r2SCAN predicts that Mo3Ti4Zn in Pmmm has an average QTAIM atomic volume of Ti of 10.8 Å^3, an average QTAIM atomic volume of Mo of 21.3 Å^3 and an average QTAIM atomic volume of Zn of 18.3 Å^3. r²SCAN+rVV10 predicts that AgCl6InTl in C2 has a magnitude of CQ(In) of 73.8 MHz and a highest zero-field quadrupole resonance frequency of the In nuclei of 11.7 MHz. r2SCAN gives Co2CrIr in Cmcm a N(EF) with SOC of 0.57 per eV per atom and a binding energy per atom relative to free atoms (SOC included) of 4.83 eV atom⁻¹. r2SCAN gives AlF6InMg in P312 a density-of-states mass of conduction electrons of 2.0 m0, an effective DOS Nc (T = 300 K) of 7.3e+19 per cm³, a gap to the next-higher conduction band of 1.36 eV, an effective mass of holes of 1.8 m0, a hole density-of-states effective mass of 2.7 m0 and a valence-band effective DOS at 300 K of 1.1e+20 per cm³. r2SCAN predicts that Pt8SnSr3 in R3m has an electronic DOS at the Fermi energy of 0.54 per eV per atom. r²SCAN+rVV10 predicts that Cs4KRbSb2 in P-6m2 has a density-of-states mass of conduction electrons of 0.21 m0, an effective DOS Nc (T = 300 K) of 2.4e+18 per cm³, a gap to the next-higher conduction band of 1.49 eV, an effective mass of holes of 2.2 m0, a hole density-of-states effective mass of 3.9 m0 and a valence-band effective DOS at 300 K of 2e+20 per cm³. r²SCAN+rVV10 predicts that AsCl6CuRb in C2 has a CBM effective mass of 10.00 m0. r²SCAN+U+rVV10 shifted to the HSE06 gap gives I6KSbV in P312 a lowest photon energy with direct absorption coefficient α_dir ≥ 1 μm⁻¹ of 2.78 eV, a theoretical onset energy in excess of the band gap Eg of 0.12 eV, a lowest photon energy with direct absorption coefficient α_dir ≥ 10 μm⁻¹ of 2.94 eV, an optical absorption coefficient for vertical transitions at a wavelength of 589 nm of 0.00 per μm and an ideal solar cell efficiency for a 0.5 μm thick absorber with direct absorption only of 7.0 %.